Computed values

- V₂Pt₉Zn in P4/mmm, No. 123: r2SCAN meta-GGA elastic constant (C11) 361 GPa, elastic constant (C12) 195 GPa, elastic constant (C13) 195 GPa, elastic constant (C33) 353 GPa, elastic constant (C44) 117 GPa, elastic constant (C66) 125 GPa
- NaClO₄·H₂O in C2/c, No. 15: r²SCAN + SOC valence spin splitting 0.00 meV, valence spin splitting coefficient α 0.00 eV Å, conduction spin splitting 0.00 meV, conduction spin splitting coefficient α 0.00 eV Å
- Pd5Cu6Au in Immm: r2SCAN meta-GGA interband ε2 (0.5 eV) 17, interband ε2 (0.75 eV) 23, interband ε2 (1 eV) 29, interband ε2 (1.25 eV) 33, interband ε2 (1.5 eV) 30, interband ε2 (2 eV) 17
- KCu₃O₂(AsO₄)₂ in C2/m, No. 12: r2SCAN meta-GGA gap slope with pressure -37.1 meV/GPa, computed gap slope with log volume 1.75 eV, computed least direct gap slope with log volume 1.49 eV, log moment slope with log volume 0.03, hydrostatic bulk modulus 47.1 GPa
- Li6NpO6 in R-3m: r²SCAN+U quadrupole coupling size (O) 1.48 MHz, highest NQR line (O) 0.434 MHz
- CrRu3 in P63/mmc: r2SCAN meta-GGA volume 13.4 Å³ per atom
- BeFe₂Br₈ in P1, No. 1: r²SCAN+U+rVV10 shifted to the HSE06 gap refractive index at long wavelengths 1.97, electronic permittivity 3.89, refractive index at 589 nm 2.11, birefringence at long wavelengths 0.140, birefringence at 589 nm 0.204, Abbe number 6.8
- Tl₂ZrBr₅F in I4mm, No. 107: r²SCAN+rVV10 field gradient Vzz (F) 0.65 ×10²¹ V/m², field gradient's asymmetry (F) 0.00
- CrTa₂O₆ in P2₁/c, No. 14: r²SCAN+U shifted to the HSE06 gap computed onset above band gap 0.20 eV, onset of direct absorption at 10 per μm 1.64 eV, efficiency of an ideal solar cell 0.5 μm thick by direct absorption 25.9 %
- LaCo2Sn2 in P4/nmm: r2SCAN meta-GGA plasma frequency 2.06 eV, rms Fermi velocity 2.39 ×10⁵ m/s, resistivity times mean free path 31.8 ×10⁻¹⁶ Ω m², lowest plasma frequency 1.82 eV, highest plasma frequency 2.17 eV, resistivity times mean free path along best axis 28.4 ×10⁻¹⁶ Ω m²
- Rh₃Al in P6₃/mmc, No. 194: r2SCAN meta-GGA wavelength (dip in reflectance) 440 nm, reflectance (dip in reflectance) 58 %
- CsNa₃PbO₄ in P-1, No. 2: r2SCAN meta-GGA distance to the next valence band 0.00 eV